DFT results

1. VSi2 (P6_222, hexagonal), (10-11)-oriented surface, outer planes as cut: VSi/V/VSi/Si at depths of 0.0/0.6/1.1/1.7 Å: r²SCAN+rVV10//rev-vdW-DF2 (remark: not checked against measurements) work function 4.17 eV [measured: VSi2 (P6222): work function 3.2 eV (298 K)]
2. ordered Hf0.5Zr0.5O2 (Pc, monoclinic), Sr_{Hf}-C_{O}, polar orthorhombic phase, Hf and Zr in alternate (001) planes, charge +4, at a 3-fold site of O, C1 symmetry, local vibrational mode: the 5th highest of 5, mostly of atoms other than the defect's C: r2SCAN (remark: the structure changed as it relaxed; may lie within the host's longitudinal optical band) KE(defect C)/KE(mode) 0.03
3. gaseous NbOF, name: fluorooxoniobium: binary-encounter-Bethe (BEB) theory on Hartree-Fock orbitals with an ωB97M-V threshold (remark: not checked against measurements; Hartree-Fock's electronic state may differ from DFT's) Maxwellian EII rate coefficient at kT_e = 2 eV 3.1e-16 m³/s, Maxwellian EII rate coefficient at kT_e = 3 eV 1.8e-15 m³/s, Maxwellian EII rate coefficient at kT_e = 5 eV 9.8e-15 m³/s, Maxwellian EII rate coefficient at kT_e = 10 eV 4.6e-14 m³/s
4. reaction Mo(PhMe)2(g) + 22 (CH3)2NNH2(g) → Mo(s) + 22 HN(CH3)2(g) + 14 HCN(g) + 8 NH3(g): ωB97M-V with measured sublimation enthalpies (remark: this method missed its lab check) reaction enthalpy ΔH at T = 298 K -8.68 eV